* CoAuS<sub>2</sub> in R-3m: MACE-MPA-0 (machine-learned potential) bulk modulus B<sub>0</sub> 92 GPa
* SnInPtCa in Cmc2<sub>1</sub>, at 2 GPa: DFT-r2SCAN bulk modulus B<sub>0</sub> 87 GPa
* Zn<sub>6</sub>Mo in Fm-3m: DFT-r2SCAN bulk modulus B<sub>0</sub> 107 GPa
* CrNb<sub>2</sub>B<sub>6</sub> in P6/mmm: MACE-MPA-0 (machine-learned potential) bulk modulus B<sub>0</sub> 269 GPa
* Ti3NbMn4 in Pmmm: PET-OMat-S (machine-learned potential) bulk modulus B<sub>0</sub> 172 GPa
* SrAgGe3 in I4mm: PET-OMAD-S (machine-learned potential) bulk modulus B<sub>0</sub> 63 GPa
* ScYCs<sub>2</sub>Se<sub>4</sub> in P-3m1, on the lattice of Cs2YScS4: DFT-HSE06 bulk modulus B<sub>0</sub> 64 GPa
* FeNO4 in C2: PET-OMat-S (machine-learned potential) bulk modulus B<sub>0</sub> 40 GPa